Calculated properties

Calculations on the (10$\bar{1}$0) Sc$_2$Au$_3$In surface (P$\bar{3}$m1, no. 164) (film 4.1 angstroms in thickness) with DFT-HSE06 yield a density of states within about 0.2 eV of the Fermi level of 0.463 states/eV per atom.
Calculations on Cd4HgS5 (Imm2) with Stillinger-Weber (force field) yield a lowest optical phonon at the zone centre (negative if imaginary) of 66.09 cm⁻¹.
With DFT-HSE06, we obtain for Al2 Mn1 O8 W1 (Cmmm, #65) a hole mass (harmonic mean over directions) of 1.677 m_e and a largest spin moment on one atom of 2.726 μB.
With DFT-r2SCAN, we obtain for BaYAs (I4/mmm, no. 139) a theoretical band gap of 0.00 eV.
With DFT-HSE06, we obtain for Pb$_2$SnS$_2$Se (Pm, no. 6) a theoretical widest gap near the Fermi level of 0.426 eV and a theoretical gap between filled and empty levels of 0.426 eV.
With DFT-HSE06, we obtain for SrCa$_3$Pt (Pm$\bar{3}$m, no. 221) a density of states within about 0.4 eV of the Fermi level of 0.564 states/eV per atom, a shear modulus (Hill average) of 16.47 GPa, a Young's modulus (Hill average) of 41.25 GPa, an elastic constant C11 of 56.30 GPa, an elastic constant C12 of 13.48 GPa and an elastic constant C44 of 13.80 GPa.
Calculations on the (10$\bar{1}$0) Na$_3$Sr$_3$Sb$_2$Bi surface (P$\bar{6}$2m, no. 189) (film 14.2 angstroms in thickness) with DFT-HSE06 yield an electron affinity of 2.19 eV.
Calculations on the (100) surface of Fr5AuBr4 (I4/mmm) (7.8 Å film) with DFT-r2SCAN yield a theoretical smallest direct gap of 2.654 eV.
With DFT-PBEsol, we obtain for a Ti atom occupying a Nb lattice site in Nb$_2$Pd (Fmmm, no. 69) (1 in every 18 substituted) a density of states within about 0.4 eV of the Fermi level of 0.788 states/eV per atom.
Calculations on WAlO$_4$ (P$\bar{3}$m1, no. 164) with DFT-PBEsol yield a formation energy of -2.08 eV per atom.
Calculations on a C atom occupying a N lattice site (site 3 of 4) in NbW$_3$Al$_2$N$_6$ (R3, no. 146) (with 16.7% carbon) with r2SCAN+SOC yield a density of states within about 0.4 eV of the Fermi level of 0.343 states/eV per atom.
Calculations on FeCo$_3$N$_4$ (P$\bar{4}$3m, no. 215) with DFT-PBEsol (remark: doubtful: the cell and its end members may not have kept one structure) yield an energy of mixing from CoN and FeN in the F-43m structure of -16.44 meV/atom.
With DFT-PBEsol, we obtain for a Co atom occupying a B lattice site in SrB$_2$PtO$_6$ (R$\bar{3}$, no. 148) (1 in every 8 substituted) (remark: doubtful: two programs disagree under PBEsol) a net spin moment of the cell of 4 μB and a largest spin moment on one atom of 2.651 μB.
Calculations on the (010) surface of GaAl2As2Sb (Imm2) (12.4 Å film) with DFT-PBEsol yield a surface energy of 0.82 J/m².
With HISS, we obtain for an isolated sheet of WSTe a theoretical widest gap near the Fermi level of 1.747 eV and a theoretical gap between filled and empty levels of 1.747 eV.
Calculations on a Be atom occupying an Al lattice site in InGa$_2$AlAs$_4$ (Amm2, no. 38) (1 in every 4 substituted) with DFT-r2SCAN yield a substitution energy of 1.27 eV.
Calculations on the (100) BaGa$_2$Ge$_2$ surface (I4/mmm, no. 139) (film 17.8 angstroms in thickness) with r2SCAN-L yield a density of states within about 0.2 eV of the Fermi level of 0.382 states/eV per atom.
Calculations on CoRuCu$_{16}$ (C2/m, no. 12) with DFT-r2SCAN (remark: doubtful: it includes the strain energy of another functional's geometry) yield an energy of mixing from CoCu8 and RuCu8 in the I4/mmm structure of -6.306 meV/atom.
Calculations on a Zn atom occupying a Mn lattice site in HfMn$_4$Al (F$\bar{4}$3m, no. 216) (1 in every 16 substituted) with DFT-PBEsol (remark: doubtful: the cells may be in different spin or electronic states, so their differences needn't come from the stated change) yield a substitution energy of 0.45 eV.
Calculations on the (110) surface of Hf5Ru4Ni (P4/mmm) (9.0 Å film) with DFT-HSE06 yield a work function of 4.33 eV.
Calculations on Y$_6$GaTe$_5$ (C2/m, no. 12) with DFT-PBEsol yield a bulk modulus of 64 GPa.
Calculations on the (110) cubic double perovskite Ba$_2$YMoO$_6$ surface (film 5.9 angstroms in thickness) with DFT-HSE06 yield a density of states within about 0.2 eV of the Fermi level of 0.531 states/eV per atom.
With MS2, we obtain for the (110) chalcopyrite BeGeAs$_2$ surface (film 3.8 angstroms in thickness) an electron affinity of 4.40 eV.
With DFT-r2SCAN, we obtain for the (100) BaPd$_2$SnSb surface (P4/nmm, no. 129) (film 9.3 angstroms in thickness) a work function of 3.82 eV.